DFT results

Compound, Symmetry, System, Method, Remark, Total magnetic moment per atom [Bohr magnetons per atom]
orthorhombic CoTeO3, Pnma, "(001)-oriented surface, thickness t = 7.9 Å", HISS, not the ground state, 0.6
perovskite NaFeF3, -, "(100)-oriented surface, thickness t = 8.5 Å", HISS, -, 0.8
tetragonal Co3Pt4Cu, P4/mmm, "(110)-oriented surface, thickness t = 7.6 Å", r2SCAN+rVV10, -, 1.0
SrLaCo2O5, P4/mmm, -, PBEsol, -, 0.4
rhombohedral AgCuF6, R-3, "(10-10)-oriented surface, thickness t = 4.5 Å", HSE06, -, 0.0
VPd2NiGe2, P-4m2, -, HSE06, -, 0.6
orthorhombic VFe3, Fmmm, -, MS-B86bl, doubtful, 1.4
Y3NpSb4, Pm-3m, -, r2SCAN, -, 0.5
orthorhombic Cr3Pt3Au2, Cmmm, -, HSE06, not the ground state, 1.5
brannerite (UTi2O6), -, "(110)-oriented surface, thickness t = 10.3 Å", PBEsol, -, 0.2
orthorhombic Pt5NiCu6, Immm, "(001)-oriented surface, thickness t = 5.7 Å", HSE06, -, 0.1
cubic NpB12, Fm-3m, "(001)-oriented surface, thickness t = 3.7 Å", PBEsol+SOC, -, 0.2
NiCo3Al2, P4/mmm, -, HSE06, -, 0.8
MnRhNiGa, F-43m, "(110) surface, 8.3 Å film", r2SCAN, -, 1.2
monoclinic NbFe2Te3, P2_1/m, "atomically thin sheet, 2L", HSE06, -, 0.8
ZrAuCu, -, "(100) film, about 8 Å thick, with Pt for the outermost Au", r2SCAN, doubtful, 0.2